Task: estimate the r²SCAN+rVV10 result for the initially bare GaAs(110) surface at HCl coverage of 8.9 nm⁻² (A = 1.35 nm² per surface cell) (remark: a rebuilt layer, which a real surface needn't reach; from a provisional projection).
Answer: mean ICOHP of the intact back bonds to Ga before the modification (surface As bonded to 1 H of the added atoms) -5.00 eV and mean ICOHP of the intact back bonds to Ga after the modification (surface As bonded to 1 H of the added atoms) -5.06 eV

Q: What does HSE06-D3(BJ)//r²SCAN+rVV10 give for the reaction O-H* + Si2Cl6 → O-Si(SiCl3)Cl2* + HCl (first ligand exchange; SiCl3 = trichlorosilyl) on hydroxylated MgO(111), with 13.1 bridging OH per nm² (lateral cell size 0.91 nm²) (remark: r2SCAN+rVV10 missed its lab check on barriers)?
A: The activation barrier (from the start of the path) is 0.43 eV, the transition-state energy (relative to the separated reactants) is -0.19 eV, the reverse barrier (from an intermediate) is 2.07 eV and the overall barrier (largest rise from any state to a later one, desorption included) is 0.68 eV.

Task: estimate the r²SCAN result for a Si-for-Al substitution next to an interstitial H atom (Si_{Al}–H_{i}) in rhombohedral LaAlO3 [R-3c] (C1 geometry, q = 0) (remark: may depend on the cell's size and k-points).
Answer: bond length H-Al (at the defect) 1.838 Å, mean distance from Si to 2 O neighbours (for the defect's Si) 1.758 Å and net spin moment 0 μB

Task: estimate the GGA-PBEsol result for the band of the O-H stretch of weakly hydrogen-bonded OH bonded to Si (the higher in wavenumber of 2 such; 3 modes per cell) at the reacting site before the step O-HfCl3* + Me2NNH2 → O-HfCl2(NHNMe2)* + HCl (earlier: HfCl4 binds at O-H and loses Cl as HCl) on α-cristobalite SiO2(101) with 4.9 single silanols per nm² (1.6 nm² cell) (remark: not checked against measurements).
Answer: infrared intensity (per cell, field normal to the surface) 140 km/mol

Task: estimate the r²SCAN+rVV10 result for the etch step *GaF + HF(g) → *GaF-F + H (on 1 As) (HF splitting its H-F bond; once the site has reacted with 1 HF) on clean In0.5Ga0.5As(110) surface (1.46 nm² slab model) (remark: the alloy is an ordered stand-in; charges from the smooth valence density).
Answer: Bader charge of the reacting Ga atom at the transition state 1.28 e, Bader charge of the reacting As atom at the transition state -0.68 e, Bader charge of the reacting F atom at the transition state -0.75 e and Bader charge of the reacting H atom at the transition state 0.36 e

Q: What does rev-vdW-DF2 give for Al(hfac)(CH3)2 adsorbed on Rh(100) (hfac: hexafluoroacetylacetonate)?
A: The zero-point energy change on adsorption is -0.06 eV, the net Bader charge on the adsorbate is -0.09 e, the work function change on adsorption (one adsorbate per 1.82 nm²) is -0.25 eV and the highest harmonic wavenumber of the adsorbate is 3089 cm-1.

Q: What does HSE06 on r²SCAN geometries give for cubic BN (F-43m) containing 2.7×10²¹ cm⁻³ substitutional Si on N sites (3.12% site fraction) (neutral dopants in a periodic supercell, lattice constants fixed at the undoped r2SCAN values, 3m site symmetry, without SOC) (remark: not checked against measurements; another form is close in energy, and other methods may prefer it; other states lie between the host-like edges)?
A: The theoretical change in the band gap on doping (between the host-like band edges) is 0.418 eV and the theoretical gap between the doped cell's filled and empty bands (at the sampled k-points) is 1.259 eV.

Task: estimate the HSE result for F on O's site next to Zr on Hf's site in monoclinic HfO2 [P21/c] (in its lowest form at each charge) (remark: not checked against measurements).
Answer: lowest principal value of the elastic dipole (positive if it expands the crystal) (charge +1, Fermi level at the valence band top) -2.2 eV, middle principal value of the elastic dipole (positive if it expands the crystal) (charge +1, Fermi level at the valence band top) 2.6 eV and highest principal value of the elastic dipole (positive if it expands the crystal) (charge +1, Fermi level at the valence band top) 3.6 eV

Q: What does HSE06 ΔSCF on r²SCAN+rVV10 geometries give for an F atom (bonded to Mo; F-Mo 1.81 Å; one of 2 alike) of intact adsorbed MoF6 on adsorbate-free β-Ga2O3(010) (adsorption density 0.73 nm⁻²) (remark: not checked against measurements; the surface is metastable, as it has a lower form; partly dissociated, with a bond stretched by over 18%; at best metastable, as a reacted form is lower; a bond of the surface opens; less sure, as electrons probably drifted into a level that the hole pulls down)?
A: The core-level F 1s binding-energy shift (relative to F bonded to Mo in gaseous MoF6) is -2.21 eV.

Task: estimate the harmonic transition-state theory on optB88-vdW//rev-vdW-DF2 result for the reaction Ru(cod)(CO)2* → Ru(CO)2* + cod* on Ru(0001) (cod: 1,5-cyclooctadiene) (remark: the same calculation in rev-vdW-DF2 missed its lab check on barriers; a ligand is bound by another atom than usual; a much lower path may exist; DFT didn't follow the whole path; the saddle is mainly another motion than the bond's breaking).
Answer: log10 of the backward rate constant in s⁻¹ (300 °C, per site at unit coverages) 0.1

Task: estimate the RPBE on r²SCAN geometries result for K migration by the vacancy mechanism in Ti2AlC [P63/mmc] (on Al's site, paired with a vacancy of Al) (remark: not checked against measurements; a structure wasn't relaxed in its final electronic state).
Answer: solute-vacancy binding energy (positive if they attract) 0.27 eV

Task: estimate the rev-vdW-DF2 result for the band of the symmetric C-H stretch of CH2 bonded to C and Ir (mixed with the antisymmetric C-H stretch of CH3 bonded to C; one mode per cell) at the reacting site before the step Et* + H* → C2H6 (earlier: C2H6 dissociates at a bond to H) on bare Ir(111) (1.0 nm² cell) (remark: such values missed their lab check in r2SCAN+rVV10).
Answer: harmonic wavenumber 2930 cm-1

Task: estimate the PBEsol on r²SCAN+rVV10 geometries result for a free-standing (100) slab of polar orthorhombic (Pca21) Hf0.5Zr0.5O2 with 6 cation layers (polar axis c, Hf and Zr in alternate planes, 1×2 cell, bare, doped with 1 Y for Hf and 1 interstitial H per 51 Å² cell, dopants in the second cation layer at the face with the lower vacuum level before doping) (remark: the same calculation in r2SCAN+rVV10 missed its lab check; includes a move of the H to the surface; the doped film is only metastable with the dopants in the middle).
Answer: segregation energy from the film's middle (negative if favorable) -1.045 eV per Y

Q: What does r²SCAN give for diffusion of the interstitial C along the coincidence interface of RuAl(110) with Ta-terminated WC-type TaN(0001) (matched at 6:10 surface cells, rotated by 24.7°, TaN strained by 1.6% and -0.5%) (remark: this method missed its lab check; an idealized interface)?
A: The segregation energy from the same defect in bulk RuAl (negative if bound) is -1.26 eV.

Task: estimate the rev-vdW-DF2 result for the reaction SiH3CH3* → SiH2CH3* + H* on Si-terminated NiSi2(111) precovered with 15.6 Si per nm² (1.15 nm² cell) (remark: this method missed its lab check on clean surfaces' barriers).
Answer: activation barrier from the adsorbed reactant 0.81 eV, energy of the transition state relative to the gas-phase reactant 0.57 eV and energy of the transition state less that on the clean surface, both relative to the gas 0.12 eV

Q: What does HSE06 ΔSCF on r²SCAN+rVV10 geometries give for a V atom (in C6H18N3V; bonded to 3 N, and to Si of the surface) of the adsorbed product of the step Si-H* + V(NMe2)4 → Si-V(NMe2)3* + HNMe2 on dimerized Si(100) (2×1) with a monolayer of H, one on each dimer atom (adsorption density 0.85 nm⁻²) (remark: its lab check passed, but had no case like this; its calibration, in a metal, may not carry over; the product may have lower forms; about the mean of a spin-split line; less sure for a transition metal in a compound)?
A: The core-level V 2p3/2 binding energy (from the vacuum level of the adsorbate-free surface, calibrated to one measured line) is 517.96 eV.

Task: estimate the DD-r²SCAN result for a Hf-for-Al substitution next to an O vacancy (Hf_{Al}–V_{O}) in theta-Al2O3 [C2/m] (lowest-energy configuration for each charge state) (remark: the supercell may bias an open shell's anisotropy; not checked against measurements).
Answer: lowest principal value of the elastic dipole (positive if it expands the crystal) (charge 0) 6.0 eV, middle principal value of the elastic dipole (positive if it expands the crystal) (charge 0) 8.0 eV and highest principal value of the elastic dipole (positive if it expands the crystal) (charge 0) 14.4 eV

Task: estimate the r²SCAN result for a freestanding 1.09-nm-thick (112)-oriented thin film of NbP [I41md] (10 atomic layers thick, inequivalent surfaces, Nb-terminated top covered by an ordered oxygen overlayer at 3.4 atoms nm⁻²).
Answer: relaxed interlayer spacing (layers 1 and 2 from the top) 0.304 Å, relaxed interlayer spacing (layers 2 and 3 from the top) 1.859 Å and relaxed interlayer spacing (layers 3 and 4 from the top) 0.375 Å

Task: estimate the r²SCAN+rVV10 result for the etch step *RuCl2 + *Cl → RuCl3(g) (the Ru is an adatom, and takes Cl from the terrace) on RuAl(110) surface carrying 1.0 Cl atoms per nm² on its terrace (A = 1.00 nm² per surface cell) (remark: not checked against measurements; its electronic state is in doubt; r2SCAN+rVV10's magnetism here may be an artefact).
Answer: reaction energy (to the adsorbed products, before desorption) 0.65 eV

Task: estimate the optB86b-vdW on r²SCAN geometries result for a Bi-for-Si substitution (Bi_{Si}) in WSi2 [I4/mmm] (remark: not checked against measurements; may not be converged with the cell's size).
Answer: solution energy (against bulk Bi and bulk Si) 4.34 eV

Q: What does r²SCAN give for a V_O carrying 2 extra H atoms near the HfO2/Ge(001) heterointerface (0.4 Å from the upper (001) face of Ge, interface 1, into amorphous HfO2) (remark: one site in one model; includes a wider rearrangement of the stack; not checked against measurements)?
A: The binding energy (positive if bound) relative to 2 separate atoms of interstitial H 1.4 Å into the amorphous HfO2 (Fermi level at the CBM of Ge) is -0.22 eV.

Task: estimate the transition-state theory on RPBE//r²SCAN+rVV10 result for the ligand transfer F* + HBr → Br* + HF, which hands Br to a top Al atom (originally bonded to 6 F) on α-AlF3(01-12) at its sixfold site (1.92 nm² cell) (remark: r2SCAN+rVV10 missed its lab check on barriers; a higher saddle may lie on the way; a lower path may exist).
Answer: log10 of the rate of crossing the barrier in s⁻¹ (from the gas at 1 Torr, per free site, 150 °C) -9.0, log10 of the rate of crossing the barrier in s⁻¹ (from the gas at 1 Torr, per free site, 250 °C) -6.9, log10 of the rate of crossing the barrier in s⁻¹ (from the gas at 1 Torr, per free site, 350 °C) -5.4, log10 of the rate constant of crossing the barrier in s⁻¹ (from the adsorbed state, 150 °C) -0.6, log10 of the rate constant of crossing the barrier in s⁻¹ (from the adsorbed state, 250 °C) 2.0 and log10 of the rate constant of crossing the barrier in s⁻¹ (from the adsorbed state, 350 °C) 3.8

Q: What does r²SCAN give for a F-for-O substitution next to a N-for-O substitution (F_{O}–N_{O}) in hafnon (HfSiO4) (lowest-energy configuration for each charge state) (remark: its two charges lie on unlike sites or axes; not checked against measurements)?
A: The transition level above valence band (+1/0) is 1.34 eV, the pressure coefficient of the transition level's height above the valence band (+1/0) is -4 meV/GPa and the pressure coefficient of the transition level's depth below the conduction band (+1/0) is 29 meV/GPa.

Task: estimate the PBEsol on HSE06 geometries result for a Mo-for-Ti substitution (Mo_{Ti}) in tetragonal SrTiO3 (charge +1, spin 1/2, about C1 symmetry, nucleus: Mo with 6 O at 1.86 to 2.02 Å, part of the defect and with the most spin) (remark: not checked against measurements; some of the distortion may be the host's own).
Answer: quadrupole coupling eQVzz/h of ⁹⁵Mo 1.85 MHz